First-principles data

According to optB86b-vdW, the (001) surface plane of B20 nickel monosilicide (space group P2_13) (thickness t = 6.8 Å) (remark: doubtful: it includes the strain energy of another functional's geometry) has an E_surf of 1.2 J/m².
According to DFT-PBEsol, the (100) surface plane of magnesium metasilicate (space group C2/m) (thickness t = 6.3 Å) (remark: doubtful: it includes the strain energy of another functional's geometry) has an E_surf of 0.3 J/m².
At the PET-OMat-S (machine-learned potential) level, the (11-20) surface plane of PbSnSSe (space group R3m) (thickness t = 8.4 Å) shows an E_surf of 0.2 J/m².
According to DFT-PBE, the (10-10) surface of hcp Ni (space group P63/mmc) (12.9 Å film) has an E_surf of 1.9 J/m². When Ni (Fm-3m) is measured, the mean surface energy is 2.28 J/m² (solid-vapor surface).
At the DFT-PBEsol level, the (010) surface plane of Si2GeN4 (space group P2_1/m) (thickness t = 5.9 Å) shows an E_surf of 2.5 J/m².
According to DFT-PBEsol, the (001) surface plane of AuTeI (space group P2_1/c) (thickness t = 14.3 Å) has an E_surf of 0.2 J/m².
At the PET-OMAD-S (machine-learned potential) level, the (001) surface plane of C49 titanium disilicide (thickness t = 7.2 Å) shows an E_surf of 1.9 J/m².
At the DFT-PBEsol level, the (010) surface plane of zirconium digermanide (space group Cmcm) (thickness t = 14.9 Å) shows an E_surf of 1.5 J/m².
At the DFT-PBEsol level, the (001) surface of FeB-type TiSi (space group Pnma) (9.9 Å film) shows an E_surf of 2.7 J/m².
At the DFT-PBE level, the (11-20) surface of Hf2Ti2CN3 (space group R-3m) (6.3 Å film) shows an E_surf of 2.8 J/m².
According to DFT-PBE, the (001) surface plane of cesium aluminum bromide (space group Pnma) (thickness t = 5.1 Å) has an E_surf of 0.0 J/m².
According to DFT-PBEsol, the (001) surface plane of beta-iron monoboride (space group Pnma) (thickness t = 4.0 Å) has an E_surf of 3.2 J/m².
According to BLYP, the (100) surface plane of Ga5PAs2Sb2 (space group Imm2) (thickness t = 8.3 Å) (remark: doubtful: it includes the strain energy of another functional's geometry) has an E_surf of 0.4 J/m².
At the PET-OMat-S (machine-learned potential) level, the (100) surface of Pd2GeSi (space group Pmn21) (5.2 Å film) shows an E_surf of 1.0 J/m².
At the DFT-PBE level, the (11-20) surface plane of KCaCO3F (space group P-6m2) (thickness t = 10.3 Å) shows an E_surf of 0.4 J/m².
At the PET-MAD-S 1.6 (machine-learned potential) level, the (100) surface plane of anti-rutile dititanium nitride (thickness t = 5.0 Å) shows an E_surf of 2.8 J/m².